Calculated properties

Within RPBE + dilute-defect thermodynamics, the silicon vacancy in TiSi2 (titanium silicide) in Fddd (a < b < c) (remark: not checked against measurements) is found to have an E_f,eff (low T, stoichiometric composition) of 2.32 eV.